Q: What does full matrix elements in PBEsol, on HSE06's bands give for GaSnO3 in P-31m?
A: The μ_e from full e–ph matrix elements is 210 cm²/Vs.

Q: What does full matrix elements in PBEsol, on HSE06's bands give for spinel CdO₄Rh₂?
A: The μ_e from full e–ph matrix elements is 110 cm²/Vs.

Q: What does full matrix elements in PBEsol, on HSE06's bands give for CuZn2GaS4 in I-42m?
A: The μ_e from full e–ph matrix elements is 570 cm²/Vs.

Q: What does full matrix elements in PBEsol, on HSE06's bands give for BaBr₄Rb₂ in I4̄2d?
A: The μ_e from full e–ph matrix elements is 36 cm²/Vs and the hole mobility μ_h (full matrix elements) is 1 cm²/Vs.